First-principles data

According to r2SCAN+rVV10, CsCoFeO4 (I-4) has a density of 3.75 g/cm³ and a cohesive energy of 4.45 eV/atom.
At the r2SCAN+rVV10 level, Cs2CuAuSe6 (C2) shows a density of 5.57 g/cm³, an energy above competing phases of 40 meV/atom and a cohesive energy of 3.13 eV/atom.